Calculated properties

Fe2AsI, sheet, +0.5% uniaxial strain in its plane, at right angles to a shortest lattice vector by PBE (remark: doubtful) → WF 5.16 eV